Calculated properties

r²SCAN gives Ag2 Hg1 Pd4 Zn1 (Pmma, no. 51) ((2+2) SL) a density of 11.82 g/cm³, a mean distance to the nearest neighbour of 2.674 Å, a lattice constant a of 4.281 Å, a lattice constant b of 6.937 Å, a lattice constant c of 8.586 Å and a mean distance from Zn to its 8 nearest neighbours of 2.645 Å.

r²SCAN gives Au2 Cu1 Ni2 Pd1 Sn4 (P3m1, no. 156) ((1+1) SL) a density of 10.67 g/cm³, a mean distance to the nearest neighbour of 2.642 Å, a lattice constant a of 4.358 Å, a lattice constant c of 10.94 Å, a mean distance from Pd to its 11 nearest neighbours of 2.799 Å and a mean distance from Cu to its 11 nearest neighbours of 2.754 Å.

r²SCAN gives HfZrB (P2/m) (1 + 1 superlattice) a density of 9.373 g/cm³, a mean distance to the nearest neighbour of 2.476 Å, a lattice constant a of 5.517 Å, a lattice constant b of 3.180 Å, a lattice constant c of 11.47 Å and a β of the conventional cell of 99.02 °.

r²SCAN gives As2 Bi1 Sb1 Sc4 (R-3m, no. 166) ((2+2) SL) a density of 5.882 g/cm³, a mean distance to the nearest neighbour of 2.810 Å, a lattice constant a of 4.009 Å, a lattice constant c of 80.36 Å, a mean distance from Sb to its 6 nearest neighbours of 2.923 Å and a mean distance from Bi to its 6 nearest neighbours of 2.985 Å.

PBEsol predicts that Fe2 Ni2 V1 (C2/m, no. 12) (remark: not the ground state; doubtful) has a density of 8.502 g/cm³, a mean distance to the nearest neighbour of 2.463 Å, a lattice constant a of 7.811 Å, a lattice constant b of 3.504 Å, a lattice constant c of 5.548 Å and a β of the conventional cell of 133.9 °.

r²SCAN gives Co1 Fe1 Ir4 Mo2 (Pmmm, no. 47) ((1+1) SL) a density of 16.56 g/cm³, a mean distance to the nearest neighbour of 2.661 Å, a lattice constant a of 3.752 Å, a lattice constant b of 3.789 Å, a lattice constant c of 7.585 Å and a mean distance from Fe to its 12 nearest neighbours of 2.666 Å.

PBEsol gives MnCo6Pt (Pmm2) (remark: doubtful) a density of 11.38 g/cm³, a mean distance to the nearest neighbour of 2.448 Å, a lattice constant a of 2.535 Å, a lattice constant b of 4.006 Å, a lattice constant c of 8.674 Å and a mean distance from Co to its 8 nearest neighbours of 2.460 Å.

r²SCAN predicts that Ca4LaLuGe2N2 (P4/mmm) (2 + 2 superlattice) has a density of 4.917 g/cm³, a mean distance to the nearest neighbour of 2.556 Å, a lattice constant a of 4.759 Å, a lattice constant c of 19.31 Å, a mean distance from La to its 2 nearest neighbours of 2.541 Å and a mean distance from Lu to its 2 nearest neighbours of 2.285 Å.

HSE06 predicts that Ba3 S1 Se1 Te1 (P2/m, no. 10) ((1+1) SL) has a density of 4.798 g/cm³, a mean distance to the nearest neighbour of 3.310 Å, a lattice constant a of 8.196 Å, a lattice constant b of 4.728 Å, a lattice constant c of 11.62 Å and a β of the conventional cell of 90.00 °.

r²SCAN gives Pb2 Pd2 S1 Se1 (Pc, no. 7) ((2+2) SL) a density of 9.444 g/cm³, a mean distance to the nearest neighbour of 2.576 Å, a lattice constant a of 6.269 Å, a lattice constant b of 6.420 Å, a lattice constant c of 6.452 Å and a β of the conventional cell of 90.98 °.

r²SCAN gives Ge1 Mg2 Si1 Y1 (Cmme, no. 67) ((2+2) SL) a density of 3.863 g/cm³, a mean distance to the nearest neighbour of 2.675 Å, a lattice constant a of 5.923 Å, a lattice constant b of 11.67 Å, a lattice constant c of 11.85 Å and a mean distance from Ge to its 5 nearest neighbours of 2.651 Å.

r²SCAN predicts that As2 Ir2 La1 Y1 (Pmm2, no. 25) ((2+2) SL) has a density of 9.958 g/cm³, a mean distance to the nearest neighbour of 2.664 Å, a lattice constant a of 4.114 Å, a lattice constant b of 4.126 Å, a lattice constant c of 14.97 Å and a mean distance from La to its 12 nearest neighbours of 3.211 Å.

HSE06 predicts that PbS2 (Pnnm) has a density of 5.318 g/cm³, a mean distance to the nearest neighbour of 2.365 Å, a lattice constant a of 5.402 Å, a lattice constant b of 7.028 Å, a lattice constant c of 4.463 Å and a mean distance from S to its nearest neighbour of 2.058 Å.

r²SCAN gives Al2 Ga1 In1 N3 P1 (R3m, no. 160) ((1+1) SL) a density of 4.597 g/cm³, a mean distance to the nearest neighbour of 1.997 Å, a lattice constant a of 3.086 Å, a lattice constant c of 40.94 Å, a mean distance from Ga to its nearest neighbour of 1.912 Å and a mean distance from In to its nearest neighbour of 2.236 Å.

PBEsol gives Ga2 Pt4 V1 Zr1 (P-3m1, no. 164) ((2+2) SL) a density of 13.69 g/cm³, a mean distance to the nearest neighbour of 2.596 Å, a lattice constant a of 4.228 Å, a lattice constant c of 16.64 Å, a mean distance from Zr to its 14 nearest neighbours of 3.025 Å and a mean distance from V to its 14 nearest neighbours of 2.921 Å.

r²SCAN gives Hf1 Ti1 V6 (P2_1/m, no. 11) ((2+2) SL) a density of 7.426 g/cm³, a mean distance to the nearest neighbour of 2.582 Å, a lattice constant a of 6.066 Å, a lattice constant b of 3.051 Å, a lattice constant c of 12.86 Å and a β of the conventional cell of 92.00 °.

r²SCAN gives Co4 Nb1 Ti1 (F-43m, no. 216) ((1+1) SL) a density of 8.252 g/cm³, a mean distance to the nearest neighbour of 2.511 Å, a lattice constant a of 6.717 Å, a mean distance from Ti to its 16 nearest neighbours of 2.816 Å and a mean distance from Nb to its 16 nearest neighbours of 2.816 Å.

PBEsol gives Fe1 Nb1 V1 (P4/mmm, no. 123) ((1+1) SL) a density of 8.124 g/cm³, a mean distance to the nearest neighbour of 2.565 Å, a lattice constant a of 2.993 Å, a lattice constant c of 9.112 Å, a mean distance from V to its 14 nearest neighbours of 2.766 Å and a mean distance from Nb to its 14 nearest neighbours of 2.805 Å.

HSE06 gives C4 Cu2 K1 Rb1 (P4/mmm, no. 123) ((1+1) SL) a density of 2.537 g/cm³, a mean distance to the nearest neighbour of 1.887 Å, a lattice constant a of 4.449 Å, a lattice constant c of 9.910 Å, a mean distance from Rb to its 8 nearest neighbours of 3.207 Å and a mean distance from K to its 8 nearest neighbours of 3.207 Å.

r²SCAN predicts that Hf1 Ti3 (P6_3/mmc, no. 194) has a density of 7.206 g/cm³, a mean distance to the nearest neighbour of 2.917 Å, a lattice constant a of 6.025 Å, a lattice constant c of 4.723 Å and a mean distance from Hf to its 12 nearest neighbours of 2.989 Å.

r²SCAN predicts that Ti2SiGe (P21/c) (2 + 2 superlattice) has a density of 5.314 g/cm³, a mean distance to the nearest neighbour of 2.503 Å, a lattice constant a of 7.370 Å, a lattice constant b of 5.052 Å, a lattice constant c of 6.595 Å and a β of the conventional cell of 90.04 °.

r²SCAN gives CuNiAlB2 (Cmmm) (1 + 1 superlattice) a density of 5.765 g/cm³, a mean distance to the nearest neighbour of 2.004 Å, a lattice constant a of 3.012 Å, a lattice constant b of 10.51 Å, a lattice constant c of 6.219 Å and a mean distance from Ni to its 6 nearest neighbours of 2.265 Å.

Experimentally, Co2 Nb1 (Fd-3m) has a = 6.777 Å (MgCu2 type). PBEsol predicts that Co2 Nb1 (Fd-3m, no. 227) has a density of 9.581 g/cm³, a mean distance to the nearest neighbour of 2.481 Å, a lattice constant a of 6.636 Å and a mean distance from Nb to its 16 nearest neighbours of 2.782 Å.

PBEsol gives Co4 Ge1 Si1 Y2 (Amm2, no. 38) ((1+1) SL) a density of 7.007 g/cm³, a mean distance to the nearest neighbour of 2.413 Å, a lattice constant a of 3.807 Å, a lattice constant b of 3.885 Å, a lattice constant c of 16.48 Å and a mean distance from Si to its 5 nearest neighbours of 2.266 Å.